Simulation summary

- Al(NMe2)3 adsorbed on bare monoclinic ZrO2(-111), not dissociated, surface concentration 0.75E14 cm-2: HSE06-D3//r²SCAN+rVV10 (remark: not checked against measurements; counts from the monomer, though the vapour can be largely dimers) energy of adsorption, negative when adsorption is favorable -4.28 eV
- non-crystalline In-Ga oxide of metal composition In:Ga = 3:1, Ga atom (bonded to 5 O; 3.13 Å from the defect) at an O vacancy holding one H (charge -1; as H on metal; the missing O was bonded to 3 In and 1 Ga; nearest metals In at 1.9 Å, In at 2.0 Å, Ga at 2.1 Å, In at 2.7 Å and Ga at 3.7 Å): HSE06 on r²SCAN geometries (remark: such values missed their lab check; a learned potential made the glass; it may ionize in a larger cell; metals trap two of the electrons, and in HSE06 such forms are almost never as stable as charge +1; the sign means little, as η is near 1) NQCC C_Q for Ga-71 9.7 MHz
- amorphous In-Ga oxide (In:Ga = 1:1), O atom (of a hydroxyl; neighbours In at 2.18 Å (which has 4 O), In at 2.24 Å (6 O), Ga at 2.24 Å (5 O); H at 0.976 Å; 0.98 Å from the defect) at interstitial H (charge -1; as a hydroxyl; nearest metals In at 2.4 Å, Ga at 2.6 Å, In at 2.8 Å, Ga at 3.1 Å and Ga at 3.3 Å): LAK on r²SCAN geometries (remark: such values missed their lab check; a learned potential made the glass; metals trap two of the electrons, and in HSE06 such forms are almost never as stable as charge +1) ¹⁷O C_Q -5.96 MHz, electric field gradient asymmetry parameter 0.47
- P42/nmc-phase HfO₂ whose cation sites are 12.5% Y and whose O sites are 3.12% vacant, the vacancies compensating the dopant, in-plane lattice fixed to the polar phase's (001) plane at +2% biaxial strain, most stable orientation of this phase, one Hf₂₈Y₄O₆₂ special quasirandom structure: r²SCAN+rVV10 (remark: the tetragonal cell is distorted, and is tetragonal only on average) Y effective coordination number 6.7, mean bond length around Y 2.307 angstrom, Hf effective coordination number 6.4, mean bond length around Hf 2.131 angstrom, O effective coordination number 3.3, mean bond length around O 2.148 angstrom
- bixbyite In₂O₃, Ba-on-In substitution, In site with S₆ symmetry, charge state -1: DFT-r2SCAN Ba-O bond length (3 nearest O atoms) 2.51 angstrom, longitudinal force constant ΦL(Ba–O) for the 3 O atoms nearest to Ba 4.3 eV/Å², d(Ba–O) for the 4th–6th nearest O atoms 2.60 angstrom, bond-stretching force constant k between Ba and its 4th through 6th closest O atoms 2.6 eV/Å²
- Ir(111) with one fcc-bound O atom per four top-layer Ir atoms (2×2 periodicity), C atom (bonded to 3 C, and to O of the surface) of intact adsorbed (1,3-cyclohexadiene)(methylcyclopentadienyl)iridium, coverage = 0.98/nm2: r²SCAN ΔSCF on r²SCAN+rVV10 geometries (remark: not checked against measurements; partly dissociated, with a bond stretched by over 18%; a bond of the surface opens) core-level C 1s binding-energy shift (relative to C bonded to 3 C and Ir in gaseous Ir(MeCp)(chd), after adding the adsorbate-free surface's work function) 0.66 eV, initial-state part of the C 1s shift (relative to C bonded to 3 C and Ir in gaseous Ir(MeCp)(chd), after adding the adsorbate-free surface's work function) 2.41 eV, final-state (screening) part of the C 1s shift (relative to C bonded to 3 C and Ir in gaseous Ir(MeCp)(chd), after adding the adsorbate-free surface's work function) -1.75 eV
- amorphous As2Se3, reaction Se-Se + HCl → Se-Cl + H-Se of one molecule with one Se-Se bond, lowest found in a search over such bonds: rev-vdW-DF2 on r²SCAN+rVV10 geometries (remark: barely checked against measurements; a learned potential made the glass; probably about 0.2 eV too low, to judge by coupled cluster on molecules) transition-state energy relative to the gas-phase molecule and pristine glass 0.43 eV
- Al3Zr (I4/mmm), free-standing 2.8 nm thick (001) film, D023 structure, 19 atomic layers, both faces Al-terminated and cut 2.14 Å above the next Al/Zr layer: DFT-r2SCAN (remark: this method missed its lab check on elements' work functions) work function 4.18 eV
- corundum (Al₂O₃), Y-on-Al substitution neighboring a Zr-on-Al substitution, charge 0, spin 1/2, about C3 symmetry, nucleus: Zr with 6 O at 2.05 to 2.16 Å, part of the defect and with the most spin: PBEsol on HSE06 geometries (remark: not checked against measurements) ⁹¹Zr quadrupole coupling constant CQ 2.38 MHz
- amorphous mixed oxide of indium, gallium and zinc in the atomic proportions 2:3:1, O atom (bonded to 3 In and 1 Zn; 2.78 Å from the defect) at interstitial H (charge -1; as H on metal; nearest metals Ga at 1.7 Å, In at 1.9 Å, Ga at 2.8 Å, Ga at 3.0 Å and Ga at 3.0 Å): DFT-r2SCAN (remark: such values missed their lab check; a learned potential made the glass; usually not the lowest form at this charge) ¹⁷O C_Q 2.97 MHz, electric field gradient asymmetry parameter 0.85
- the aqueous equilibrium [Y(C6H4O2)(H2O)7]⁺ + C6H4O2²⁻ ⇌ [Y(C6H4O2)2(H2O)4]⁻ + 3 H2O, ligand, in any protonation state: catecholate: PBE0-D3(BJ)/SMD//B3LYP-D4 with no outer waters (remark: the same calculation in ωB97M-V/SMD missed its lab check; the method's mean absolute error on like measurements is 10.0 log units) binding constant expressed as log10 K at 25 °C 22.8
- pristine (111) facet of Rh, ordered monolayer of the phosphonic acid C4H11O3P (R-PO(OH)2 → RPO3H* + ½ H2, R = butyl), 4.02 molecules/nm², 1 per cell: optB88-vdW on rev-vdW-DF2 geometries (remark: not checked against measurements; noisy by about 0.05 eV) work function of the unfunctionalized surface 5.46 eV
- low-cristobalite SiO₂(101) carrying 4.9 single (Q³) SiOH groups per 100 Å², reaction Ta-O-H* + GaMe3 → Ta-O-GaMe2* + CH4 (next cycle's ligand exchange; following O-H* + TaCl5 → O-TaCl4* + HCl and then O-TaCl4* + H2O → O-TaCl3(OH)* + HCl and then O-TaCl3(OH)* + H2O → O-TaCl2(OH)2* + HCl and then O-TaCl2(OH)2* + H2O → O-TaCl(OH)3* + HCl and then O-TaCl(OH)3* + H2O → O-Ta(OH)4* + HCl; the grafted Ta is bonded to one O and one OH of the surface), A_cell = 1.63 nm²: rev-vdW-DF2//r²SCAN+rVV10 (remark: not checked against measurements; other bonds change too) ΔE_rxn (separated reactants → separated products) -1.60 eV, E(adsorbed products before desorption) − E(separated reactants) -1.79 eV, ΔE_des (gaseous product) 0.19 eV
- cubic Hf1 N1 (Fm3̄m, #225), vanadium on a hafnium site at a coherent twin boundary on (111) passing through the cation plane: RPBE on r²SCAN geometries (remark: not checked against measurements; this method finds another magnetic state) segregation energy at the site closest to the fault plane (negative = bound) 0.555 eV, minimum segregation energy among sites near the fault, negative if attractive 0.063 eV
- Si(100)-(2×1) slab with one OH at the same end of every dimer in a row and one H at the opposite end, C atom (in C12H31MoN4; bonded to 3 H and N; C-N 1.46 Å; one of 2 alike) of reacted Mo(NtBu)2(NMe2)2 (turned into C12H31MoN4 (with H from the slab, on O)), coverage = 0.42/nm2: HSE06 ΔSCF on r²SCAN+rVV10 geometries (remark: not checked against measurements; the surface is metastable, as it has a lower form; other products may be lower) C 1s CLS relative to C bonded to 3 H and one N in free bis(tert-butylimido)bis(dimethylamido)molybdenum -1.22 eV
- c-BN, interstitial S atom, at the global minimum of its migration energy profile: DFT-PBEsol (remark: a rival form or path lies close; not checked against measurements) P_min (q = +2, EF at VBM), lowest principal value of the elastic dipole tensor Pij (P > 0 for expansion) 38.0 eV, intermediate principal value of the elastic dipole tensor (positive = expansive) for charge state +2, Fermi level at the VBM 41.5 eV, highest principal component of the elastic dipole tensor, P_max (charge state +2, Fermi level at the valence band maximum, positive for expansion of the host) 63.4 eV
- the aqueous oxidation of the Ga-P bond of GaCl2(H2O)-PH2 (a cluster model of GaP) by H2O2, 3 further explicit waters, etchant at 1 mol/L, multistep oxidation: ωB97M-V/SMD//B3LYP-D4 (remark: this method missed its lab check; B3LYP-D4 and ωB97M-V disagree, so the saddle may be misplaced; probably too high, as this functional overestimates saddles with a long O-O bond; the metal has fewer neighbors than in many solids, so may react far more easily than its film; the metal may hold too few waters; ωB97M-V's barriers on metals are below measured ones) ΔE‡_elec(gas) contribution to ΔG‡ (25 °C) -54.1 kJ mol⁻¹, implicit solvation term in ΔG‡ (25 °C) 105.3 kJ mol⁻¹, ΔZPE term of the free-energy barrier ΔG‡ at 25 °C -5.5 kJ mol⁻¹
- bare CoSi₂(111) slab whose topmost trilayer is Si–Co–Si, C atom (bonded to 3 H and C; one of 3 alike) of intact adsorbed tBuOH, coverage = 0.91/nm2: PBEsol ΔSCF on r²SCAN+rVV10 geometries (remark: its lab check passed, but had no case like this; the hole is probably overscreened in this small cell) binding energy of the C 1s photoemission line (zero at the Fermi level, calibrated using one measured line) 285.11 eV
- F out-diffusion at the Mo(111) surface, fluorine at 1.9 atoms per nm², moving from its lowest energy minimum at depths of 2.15 to 4.3 Å to its lowest at depths up to 2.15 Å: RPBE on rescaled rev-vdW-DF2 geometries (remark: not checked against measurements) Ea (overall, without ZPE) 0.33 eV
- bilayer of α-In2Se3-type In2Te3 (fourfold side up) on α-In2Se3-type In2Te3 (fourfold side down) midway between AbBcA BcAaB and AbBcA CaBbC stacking, bottom-up stacking notation, uppercase anions: rev-vdW-DF2 (remark: not checked against measurements; a layer's own planes slip at some shifts, so it may keep its form only by symmetry; a layer's own planes begin to slip between the stable stackings; sensitive to the choice of valence shells) energy above the AbBcA BcAaB stacking 47.94 meV per unit cell
- gaseous SnMe2(NiPr2), name: (diisopropylamido)dimethyltin: ωB97M-V//ωB97X-D3(BJ) (remark: not checked against measurements) IE_ad 5.81 eV
- α-Ga2O3 (R-3c) with Sb on 1.56% of the Ga sites (6.5×10²⁰ cm⁻³), periodic array of neutral dopants, at the undoped r2SCAN lattice, no spin-orbit coupling: TASK on r²SCAN geometries (remark: not checked against measurements) doping-induced shift of the lowest level of the split conduction band edge -1.808 eV, spectral weight of the lowest level of the split conduction band edge 13 %, change in energy on doping of the second-lowest level arising from the conduction band edge splitting 0.173 eV, spectral weight of the first excited sublevel of the split conduction band minimum (CBM) 87 %
- reaction HI* + O* → OH* + I* on Al/Cu-terminated η2-CuAl(001) (axes b < c < a): r²SCAN+rVV10//rev-vdW-DF2 (remark: the same calculation in rev-vdW-DF2 missed its lab check) ETS − EIS, with the reactants adsorbed separately as the initial state 0.11 eV
- tetragonal Mg1 Se2 Zn1 (P4̄m2, #115), As-on-Se substitution, ordered phase of the alloy: DFT-HSE06 (remark: a further charge may be stable; not checked against measurements) lower limit of the stable charge states -1 e
- HfO₂/SiO₂ on Si₀.₇₅Ge₀.₂₅(001) pseudomorphically strained to Si, Si atom (bonded to 1 O at 1.63 Å, 1 S at 1.99 Å and 2 Ge at 2.45 to 2.46 Å; bonded to the added S; 0.1 Å into the Si0.75Ge0.25 from the Si0.75Ge0.25/SiO2 interface at the channel's lower face) at a Si dangling bond (backed by two Ge and one O) with added S (charge 0; spin moment 1 μB; 0.8 Å into the amorphous SiO2 from the Si0.75Ge0.25/SiO2 interface at the channel's lower face) in a stack: r²SCAN ΔSCF on HSE06 geometries (remark: atoms' shifts narrowly missed their lab check; one small model of the interface; the alloy is an ordered stand-in; the mean of any spin-split line; includes a move of the unpaired electrons, which photoemission may not show; the frozen core made Si's shifts 12% too large in test molecules) ΔBE (Si 2p, same atom, with defect minus without) -0.59 eV
- rhombohedral LaAlO3 (R-3c), N on O's site, net spin 1 μB at charge +2 and 2 μB at charge +1, in a metastable form at charge +1: DFT-r2SCAN (remark: one charge is never the lowest (negative U); a lower electronic state was found; such energies were too low in their lab check) vertical photoionisation energy for electron release from charge state +1 1.91 eV, vertical photoluminescence energy for hole capture at charge +1 2.48 eV
- Ga solute atom at the [0001]-tilt Σ7 (213̄0) symmetric GB in hexagonal close-packed Ru, solute swapped for a Ru atom 1.1 Å from the plane of the boundary, one per 0.61 nm² of boundary area: DFT-r2SCAN (remark: this method missed its lab check) impurity segregation energy with respect to the substitutional position in bulk Ru (negative = attractive) -0.47 eV
- cubic W (Im3̄m, #229), In replacing W at a ⟨100⟩ dislocation of edge character, Burgers vector b = ⟨100⟩, ξ = ⟨011⟩, glide on (011), linear defect density of 1 per 8.9 Å: DFT-PBEsol nearest-neighbor distance of In at the dislocation core 2.68 angstrom, q_Löwdin(In) at the dislocation core -0.74 e, distance of the lowest-energy site from the dislocation core centre 1.4 angstrom, excess Voronoi volume of the lowest-energy site, evaluated in the undecorated dislocation core 24.5 %
- substitutional N on the O site at the (101)-oriented head-to-tail 90° domain wall of tetragonal PbTiO₃, one defect per 89 Å² of domain wall, in charge state -1, at reduced coordinates (0.5, 0, 0.5) of the nonpolar parent cell: r²SCAN on r²SCAN+rVV10 geometries (remark: not checked against measurements; the periodic cell distorts the wall's potential step; uncorrected for its images' field, which can attract the wall; a lower bound) overall migration barrier of the domain wall past the defect in the easier direction 0.103 eV, ΔE_barrier for the DW to pass the defect, overall, harder direction 0.146 eV
- H-covered Ge(110) with one adatom bound to each topmost Ge, etch step (*Ge)(*GeH)2Ge(OH) + HF(g) → (*Ge)(*GeH)GeF(OH) + *GeH2 (HF breaking the Ge-Ge chain bond), A_cell = 1.36 nm²: rev-vdW-DF2//r²SCAN+rVV10 (remark: not checked against measurements) E_ads = E(surface + reactant) − E(surface) − E(reactant) -0.53 eV, E_rxn (product minus isolated reactants) 0.53 eV
- Si(OH)₃-SnH₃ + CH3C(O)OOH reaction in water (Si-Sn bond oxidation, cluster model of SiGeSn), +3 explicit H2O, 1 M etchant, 1-step oxidation, alternative to the lowest route found: PBE0-D3(BJ)/SMD//B3LYP-D4 (remark: this method missed its lab check) Gibbs free energy barrier at 25 °C (largest rise from the reactants or any preceding minimum) 73.5 kJ mol⁻¹
- Si–Si bond cleavage in the silicon cluster model Si(SiH₃)₂F-SiH₃ by HF and H₃O⁺ in aqueous solution, 3 additional explicit water molecules, 1 M preassociated etchant, associative pathway: ωB97M-V/SMD//B3LYP-D4 (remark: this method missed its lab check) ΔE‡_elec(gas) contribution to ΔG‡ (25 °C) 177.4 kJ mol⁻¹, implicit solvation term in ΔG‡ (25 °C) -114.0 kJ mol⁻¹, ΔZPE term of the free-energy barrier ΔG‡ at 25 °C 7.4 kJ mol⁻¹, finite-temperature enthalpy correction to the Gibbs free energy barrier (without ZPVE) at 25 °C -0.8 kJ mol⁻¹, entropic contribution (−TΔS‡) to the Gibbs free energy of activation at 25 °C 56.4 kJ mol⁻¹